First-principles data

β-Ga2O3 [C2/m], Ca on Ga's site next to interstitial H, charge +1, spin 1/2, on the Ga site with 6 O at a mean 2.00 Å, about C1 symmetry, nucleus: Ga with 4 O at 1.80 to 1.90 Å, 1.9 Å from the atom with the most spin | DD-PBE0 on HSE06 geometries | e²qQ/h for ⁶⁹Ga 35.9 MHz | spin-up minus spin-down electron count in the atom's Voronoi cell -0.005 electrons
wurtzite GaN [P63mc], Cd on Ga's site next to S on N's site, charge +1, spin 1/2, about C1 symmetry, nucleus: Ga with 4 N at 1.93 to 1.95 Å, 1.95 Å from the atom with the most spin, the higher in isotropic coupling's size of 2 such | hybrid DFT (HSE06) | e²qQ/h for ⁶⁹Ga 12.2 MHz | EFG asymmetry parameter η 0.61 | spin-up minus spin-down electron count in the atom's Voronoi cell -0.007 electrons | net s-electron spin within the atom's projector augmented-wave sphere -0.005 electrons | N$_{p}$↑ − N$_{p}$↓ in the atom's PAW sphere -0.008 electrons | d-orbital spin population in the atom's PAW sphere 0.008 electrons